DFT results

[BEEF-vdW] Y2Sc3SiTe5 [C2/m, monoclinic] (remark: doubtful: it includes the strain energy of another functional's geometry): Sc5SiTe5–Y5SiTe5 mixing energy (C2/m endmembers as reference) = 19.66 meV/atom